{"formula": "FrPdS2", "sg": "Cmcm, orthorhombic", "xc": "GGA-PBEsol", "remark": "without LO-TO splitting", "highest optical phonon frequency at Γ [cm⁻¹]": 369}
{"formula": "CuAu-ordered InGaP2", "sg": "P-4m2, tetragonal", "xc": "HSE", "calculated bandgap energy [eV]": 1.80, "experimental value": "Ga0.5In0.5P (alloy, F-43m): band gap 1.98 eV"}